HgZn4SeTe4 in Cm, No. 8, (001)-plane biaxial strain: +0.75%; HSE06; volume 29.1 Å³ per atom
LaFe2SbAs in Cmcm, No. 63; HISS (remark: doubtful: the cell isn't fully relaxed); volume 21.7 Å³ per atom